First-principles data

Within DFT (r2SCAN), diffusion of the Pt_Ag-V_Ag complex in fcc Ag is found to have a migration barrier in all three dimensions of 1.20 eV, a highest solute-jump saddle-point energy Esp of 1.20 eV, an activation energy for diffusion of 2.04 eV, an energy of vacancy formation of 0.86 eV and a vacancy–solute binding energy (positive values indicate attraction) of 0.02 eV. In experiments on Ag (Fm-3m), the activation energy of diffusion is 2.44 eV (for Pt).
Within DFT (r2SCAN), Li hopping between interstitial positions in wurtzite GaN (+1 charge state) (remark: this method missed its lab check) is found to have an activation energy for migration along [0 0 1] of 1.18 eV.
Lu vacancy (V_Lu) diffusion in tetragonal Lu₂Ge₂O₇ (ion charge: 3, path: the easiest) was studied in HSE06 on a learned potential's paths, where its activation energy for migration equals 2.57 eV.
N hopping between interstitial positions in zinc-blende ZnS (-1 charge state) was studied in DFT (r2SCAN) (remark: this method missed its lab check), where its migration energy for three-dimensional diffusion equals 1.49 eV.
Sb migration by the interstitial mechanism in InP (zinc-blende, charge +1) was studied in CCSD(T) embedded in RPA+ (remark: The region's orbitals weren't clearly set apart from the rest in both structures, so the two regions may not be alike), where its migration energy for three-dimensional diffusion equals 0.96 eV.
S vacancy (V_S) diffusion in tetradymite Bi₂Te₂S (ion charge: -2, path: the easiest) was studied in r2SCAN+rVV10 on a learned potential's paths, where its activation energy for migration equals 1.50 eV.
Zr hopping between interstitial positions in anatase TiO₂ (+4 charge state) was studied in DFT (r2SCAN), where its migration barrier in all three dimensions equals 2.01 eV.
Within DFT (r2SCAN), Be hopping between interstitial positions in rock-salt MgO (+2 charge state) is found to have a migration barrier in all three dimensions of 2.28 eV.
Within r2SCAN on a learned potential's paths, Ir vacancy (V_Ir) diffusion in face-centered cubic Ir (path: the easiest) is found to have an activation energy for migration of 2.66 eV.
Al hopping between interstitial positions in ordered ferroelectric HfZrO₄ (+3 charge state) was studied in hybrid DFT (HSE06), where its migration barrier Em in the [1 0 0] direction equals 2.36 eV.
Diffusion of the Sc_Y-V_Y complex in bixbyite Y₂O₃ (-3 charge state) was studied in hybrid DFT (HSE06), where its migration barrier in all three dimensions equals 2.60 eV and its highest solute-jump saddle-point energy Esp equals 2.60 eV.
Vanadium hopping between interstitial positions in 3C-SiC (neutral, unpaired electrons: 5) was studied in CCSD(T) embedded in RPA+ (remark: In r2SCAN, at the highest saddle, a mostly filled level lies 0.13 eV above the host's conduction edge, so with that method's gap the defect may not hold this charge there; If the spin changes on the way, to 3 unpaired electrons, the barrier in r2SCAN could be as low as 2.88 eV; If the spin changes on the way, to 3 unpaired electrons, the barrier in HSE06 could be as low as 2.90 eV; If the spin changes on the way, to 1 unpaired electrons, the barrier in r2SCAN in the smaller cell could be as low as 3.09 eV; this method missed its lab check), where its migration energy for three-dimensional diffusion equals 3.93 eV.
Diffusion of the Au_Ni-V_Ni complex in fcc Ni was studied in DFT (r2SCAN), where its migration barrier in all three dimensions equals 1.25 eV, its highest solute-jump saddle-point energy Esp equals 1.09 eV, its activation energy for diffusion equals 2.47 eV, its energy of vacancy formation equals 1.52 eV and its vacancy–solute binding energy (positive values indicate attraction) equals 0.31 eV. Experiment gives Ni (Fm-3m) an activation energy of diffusion of 272 kJ/mol (for Au, dilute).
Diffusion of the Ti_Ga-V_Ga complex in β-Ga₂O₃ (-2 charge state) was studied in hybrid DFT (HSE06), where its migration barrier Em in the [0 1 0] direction equals 2.56 eV and its highest solute-jump saddle-point energy Esp equals 2.56 eV.
Within DFT (r2SCAN), Zr hopping between interstitial positions in zinc-blende GaP (+1 charge state, unpaired electrons: 3) (remark: If the spin changes on the way, to 1 unpaired electrons, the barrier in r2SCAN could be as low as 1.49 eV; If the spin changes on the way, to 1 unpaired electrons, the barrier in HSE06 could be as low as 1.59 eV) is found to have a migration barrier in all three dimensions of 2.33 eV.
Co hopping between interstitial positions in polar orthorhombic HfO₂ (+3 charge state) was studied in DFT (r2SCAN) (remark: At the highest saddle the closed shell isn't the lowest electronic state; If the spin changes on the way, to 4 unpaired electrons, the barrier in r2SCAN could be as low as 2.86 eV; If the spin changes on the way, to 4 unpaired electrons, the barrier in HSE06 could be as low as 2.84 eV; If the spin changes on the way, to 2 unpaired electrons, the barrier in r2SCAN in the smaller cell could be as low as 3.11 eV; this method missed its lab check), where its activation energy for migration along [0 0 1] equals 3.52 eV.
Ni hopping between interstitial positions in bixbyite Sc₂O₃ (+2 charge state, unpaired electrons: 2) was studied in hybrid DFT (HSE06), where its migration barrier in all three dimensions equals 1.87 eV.
Within HSE06 on a learned potential's paths, Cu vacancy (V_Cu) diffusion in rhombohedral CuGeO₃ (R3̄) (ion charge: 2, path: the easiest) is found to have an activation energy for migration of 2.00 eV.
Diffusion of the Si_Mo-V_Mo complex in bcc Mo was studied in DFT (r2SCAN), where its migration barrier in all three dimensions equals 1.46 eV, its highest solute-jump saddle-point energy Esp equals 0.56 eV, its activation energy for diffusion equals 4.29 eV, its energy of vacancy formation equals 3.07 eV and its vacancy–solute binding energy (positive values indicate attraction) equals 0.23 eV. As measured, Mo (phase not stated) has an activation energy of diffusion of 3.3824 eV (for Si, 1623 K, diffusion of Si into the metal; T is the average temperature).
Ru hopping between interstitial positions in corundum Al₂O₃ (+1 charge state, unpaired electrons: 1) was studied in hybrid DFT (HSE06), where its migration barrier within the (0 0 1) plane equals 2.85 eV.
Na hopping between interstitial positions in zinc-blende BN (+1 charge state) was studied in hybrid DFT (HSE06) (remark: this method missed its lab check), where its migration energy for three-dimensional diffusion equals 1.82 eV.
Within hybrid DFT (HSE06), Hf migration by the interstitial mechanism in SnO (P4/nmm) (tetragonal, charge +2) (remark: r2SCAN's barrier changed by +0.37 eV from the smaller supercell to the larger, so it may not be converged in the cell's size; In r2SCAN a form with the displaced host atom further from the guest, or the host further rearranged, lies up to 0.5 eV below the lowest compact form) is found to have a migration barrier within the (0 0 1) plane of 2.36 eV.
Within hybrid DFT (HSE06), F migration by the vacancy mechanism in SnO2 (rutile, on O's site, paired with a vacancy of O, charge +3) (remark: The guest and the vacancy have formal charges of one sign, so they may repel, and be kept together only by the definition; this method missed its lab check) is found to have a migration energy for three-dimensional diffusion of 1.50 eV.
Within hybrid DFT (HSE06), diffusion of the N_Si-V_Si complex in diamond-cubic Si (-1 charge state, unpaired electrons: 2) is found to have a migration barrier in all three dimensions of 3.07 eV and a highest solute-jump saddle-point energy Esp of 3.07 eV.
Fe migration by the interstitial mechanism in AlN (wurtzite, charge 0, unpaired electrons: 2) was studied in hybrid DFT (HSE06) (remark: 2 of the search's elastic bands or relaxations gave no result, which could hide a lower path; r2SCAN's value in the smaller cell, where this and the later corrections are taken, differs from the larger cell's by 0.24 eV; this method missed its lab check), where its migration energy within the (0 0 1) plane equals 1.09 eV.
Within CCSD(T) embedded in RPA+, S hopping between interstitial positions in zinc-blende ZnTe (-2 charge state) (remark: this method missed its lab check) is found to have a migration energy for three-dimensional diffusion of 0.93 eV.
Within HSE06 on a learned potential's paths, O vacancy (V_O) diffusion in rhombohedral yttrium scandium oxide (Y₃ScO₆) (R3̄) (ion charge: -2, path: the easiest) is found to have an activation energy for migration of 0.82 eV.
Within r2SCAN+U on a learned potential's paths, Sr migration by the vacancy mechanism in SrNi(SO4)2 (R-3) (charge: 2, path: the easiest) is found to have an activation energy for migration of 3.38 eV.
Ba hopping between interstitial positions in monoclinic barium strontium aluminum phosphide (Ba₂SrAl₂P₄) (C2/m) (ion charge: 2, path: the easiest) was studied in HSE06 on a learned potential's paths, where its activation energy for migration equals 1.13 eV.
Within hybrid DFT (HSE06), Mo migration by the interstitial mechanism in ZnSe (F-43m) (zinc-blende, charge +3, unpaired electrons: 3) is found to have a migration barrier in all three dimensions of 1.56 eV.
Within hybrid DFT (HSE06), B hopping between interstitial positions in diamond-cubic C (-1 charge state, unpaired electrons: 2) is found to have a migration energy for three-dimensional diffusion of 4.07 eV.
Br hopping between interstitial positions in bulk 2H-WS₂ (-1 charge state) was studied in DFT (r2SCAN) (remark: r2SCAN's barrier changed by -0.40 eV from the smaller supercell to the larger, so it may not be converged in the cell's size), where its migration barrier within the (0 0 1) plane equals 1.24 eV.